According to PBEsol on HSE06 geometries, the complex formed by Al-site Ca and Al-site Ti in AlN (charge -1, spin 1/2, about Cs symmetry, nucleus: N with 3 Al at 1.86 to 1.87 Å and 1 Ti at 2.05 Å, 2.05 Å from the atom with the most spin) has an isotropic hyperfine parameter A_iso of ¹⁴N of -3.36 MHz, a ¹⁴N dipolar HFCC A_dip (A∥ = A_iso + 2A_dip) of 1.28 MHz and a ∫(ρ↑ − ρ↓) dV over the atom's Voronoi cell of 0.036 electrons.

According to DD-PBE0 on HSE06 geometries, the complex formed by N-site O and a B vacancy defect in BN in No. 216 (charge 0, spin 1, about C3v symmetry, nucleus: N with 4 B at 1.56 to 1.58 Å, 2.46 Å from the atom with the most spin, mean of 3 alike) has an isotropic hyperfine parameter A_iso of ¹⁴N of 2.82 MHz, a ¹⁴N dipolar HFCC A_dip (A∥ = A_iso + 2A_dip) of 1.05 MHz, a ¹⁴N nuclear quadrupole coupling constant of 0.10 MHz and a ∫(ρ↑ − ρ↓) dV over the atom's Voronoi cell of 0.032 electrons.

According to hybrid DFT (HSE06), the complex formed by Si-site Hf and a N vacancy defect in beta-Si3N4 (charge 0, spin 1/2, on the N site with 3 Si at a mean 1.73 Å, about Cs symmetry, nucleus: N with 2 Si at 1.71 Å and 1 Hf at 2.07 Å, 2.07 Å from the atom with the most spin) has an isotropic hyperfine parameter A_iso of ¹⁴N of 0.89 MHz, a ¹⁴N dipolar HFCC A_dip (A∥ = A_iso + 2A_dip) of 2.42 MHz, a ∫(ρ↑ − ρ↓) dV over the atom's Voronoi cell of 0.052 electrons, a N_s↑ − N_s↓ in the atom's PAW sphere of 0.001 electrons and a p-orbital spin population in the atom's PAW sphere of 0.027 electrons.

According to PBEsol on HSE06 geometries, Mg on C's site next to N on C's site in C in Fd-3m (charge 0, spin 1/2, about Cs symmetry, nucleus: N with 3 C at 1.48 Å and 1 Mg at 1.80 Å, part of the defect, 3.04 Å from the atom with the most spin) (remark: not a gapped ground state in this method) has an isotropic hyperfine parameter A_iso of ¹⁴N of -1.06 MHz, a ¹⁴N dipolar HFCC A_dip (A∥ = A_iso + 2A_dip) of 0.07 MHz, a ¹⁴N nuclear quadrupole coupling constant of -6.79 MHz and a ∫(ρ↑ − ρ↓) dV over the atom's Voronoi cell of 0.001 electrons.

According to PBEsol on HSE06 geometries, the complex formed by Si-site Al and O-site N in ZrSiO4 in No. 141 (charge +3, spin 1/2, about C1 symmetry, nucleus: N with 1 O at 1.16 Å, part of the defect and with the most spin) has an isotropic hyperfine parameter A_iso of ¹⁴N of 10.3 MHz, a ¹⁴N dipolar HFCC A_dip (A∥ = A_iso + 2A_dip) of 37.9 MHz, a ¹⁴N nuclear quadrupole coupling constant of 6.38 MHz and a ∫(ρ↑ − ρ↓) dV over the atom's Voronoi cell of 0.663 electrons.

At the PBEsol on HSE06 geometries level, As on N's site next to interstitial F in wurtzite GaN in P63mc (charge 0, spin 1/2, about Cs symmetry, nucleus: N with 4 Ga at 1.92 to 1.98 Å, 3.17 Å from the atom with the most spin) (remark: this charge is never the stable one) shows an isotropic hyperfine parameter A_iso of ¹⁴N of 13.3 MHz, a ¹⁴N dipolar HFCC A_dip (A∥ = A_iso + 2A_dip) of 5.09 MHz, a ¹⁴N nuclear quadrupole coupling constant of 0.44 MHz and a ∫(ρ↑ − ρ↓) dV over the atom's Voronoi cell of 0.101 electrons.

At the hybrid DFT (HSE06) level, the complex formed by Mg-site Li and O-site N in MgO (charge +3, spin 1/2, about Cs symmetry, nucleus: N with 2 O at 1.36 Å, 1 Li at 1.86 Å and 3 Mg at 2.34 to 2.46 Å, part of the defect and with the most spin) shows an isotropic hyperfine parameter A_iso of ¹⁴N of 37.5 MHz, a ¹⁴N dipolar HFCC A_dip (A∥ = A_iso + 2A_dip) of 38.2 MHz, a ¹⁴N nuclear quadrupole coupling constant of 4.92 MHz, a quadrupole asymmetry parameter of 0.42, a ∫(ρ↑ − ρ↓) dV over the atom's Voronoi cell of 0.586 electrons and a N_s↑ − N_s↓ in the atom's PAW sphere of 0.021 electrons.

At the PBEsol on HSE06 geometries level, the complex formed by Hf-site Ta and an interstitial N atom in baddeleyite-type HfO2 (charge +1, spin 1/2, about C1 symmetry, nucleus: N with 1 O at 1.34 Å, 1 Ta at 2.10 Å and 2 Hf at 2.20 to 2.44 Å, part of the defect and with the most spin) (remark: this charge is never the stable one) shows an isotropic hyperfine parameter A_iso of ¹⁴N of 9.84 MHz, a ¹⁴N dipolar HFCC A_dip (A∥ = A_iso + 2A_dip) of 24.9 MHz, a ¹⁴N nuclear quadrupole coupling constant of -4.38 MHz and a ∫(ρ↑ − ρ↓) dV over the atom's Voronoi cell of 0.475 electrons.

At the PBEsol on HSE06 geometries level, Ga on As's site next to N on As's site in zinc-blende GaAs in F-43m (charge -1, spin 1/2, about C1 symmetry, nucleus: N with 4 Ga at 2.03 to 2.07 Å, part of the defect, 3.96 Å from the atom with the most spin) shows an isotropic hyperfine parameter A_iso of ¹⁴N of -0.36 MHz, a ¹⁴N dipolar HFCC A_dip (A∥ = A_iso + 2A_dip) of -0.12 MHz, a ¹⁴N nuclear quadrupole coupling constant of -0.56 MHz and a ∫(ρ↑ − ρ↓) dV over the atom's Voronoi cell of 0.000 electrons.

At the DD-PBE0 on HSE06 geometries level, the complex formed by O-site F and O-site N in theta-Al2O3 (charge -1, spin 1/2, on the O site with 3 Al at a mean 1.83 Å and the O site with 4 Al at a mean 1.93 Å, about C1 symmetry, nucleus: N with 4 Al at 1.81 to 1.91 Å, part of the defect, 4.23 Å from the atom with the most spin) (remark: this charge is never the stable one) shows an isotropic hyperfine parameter A_iso of ¹⁴N of 1.75 MHz, a ¹⁴N dipolar HFCC A_dip (A∥ = A_iso + 2A_dip) of 0.14 MHz, a ¹⁴N nuclear quadrupole coupling constant of -0.58 MHz and a ∫(ρ↑ − ρ↓) dV over the atom's Voronoi cell of 0.002 electrons.

At the hybrid DFT (HSE06) level, the complex formed by In-site Ga and O-site N in c-In2O3 (charge +2, spin 1/2, on the In site with 6 O at a mean 2.19 Å, about C1 symmetry, nucleus: N with 1 O at 1.36 Å, 1 Ga at 1.92 Å and 1 In at 2.54 Å, part of the defect and with the most spin) shows an isotropic hyperfine parameter A_iso of ¹⁴N of 31.2 MHz, a ¹⁴N dipolar HFCC A_dip (A∥ = A_iso + 2A_dip) of 35.9 MHz, a ¹⁴N nuclear quadrupole coupling constant of -5.07 MHz, a quadrupole asymmetry parameter of 0.68, a ∫(ρ↑ − ρ↓) dV over the atom's Voronoi cell of 0.713 electrons and a N_s↑ − N_s↓ in the atom's PAW sphere of 0.020 electrons.

According to hybrid DFT (HSE06), N on O's site next to Y on Hf's site in HfZrO4 in Pc (polar orthorhombic phase, Hf and Zr in alternate (001) planes, charge +3, spin 1/2, on the O site with 2 Hf and 1 Zr at a mean 2.11 Å, about C1 symmetry, nucleus: N with 2 O at 1.33 to 1.35 Å, 2 Zr at 2.26 to 2.74 Å and 1 Y at 2.34 Å, part of the defect and with the most spin) has an isotropic hyperfine parameter A_iso of ¹⁴N of 30.5 MHz, a ¹⁴N dipolar HFCC A_dip (A∥ = A_iso + 2A_dip) of 34.1 MHz, a ¹⁴N nuclear quadrupole coupling constant of 4.79 MHz, a quadrupole asymmetry parameter of 0.31, a ∫(ρ↑ − ρ↓) dV over the atom's Voronoi cell of 0.545 electrons and a N_s↑ − N_s↓ in the atom's PAW sphere of 0.017 electrons.

According to PBEsol on HSE06 geometries, Al on Si's site next to O on N's site in Si2N2O in Cmc21 (charge -1, spin 1/2, about C1 symmetry, nucleus: N with 3 Si at 1.72 to 1.74 Å, 1.74 Å from the atom with the most spin) (remark: this charge is never the stable one) has an isotropic hyperfine parameter A_iso of ¹⁴N of 25.3 MHz, a ¹⁴N dipolar HFCC A_dip (A∥ = A_iso + 2A_dip) of 3.14 MHz, a ¹⁴N nuclear quadrupole coupling constant of -1.97 MHz and a ∫(ρ↑ − ρ↓) dV over the atom's Voronoi cell of 0.066 electrons.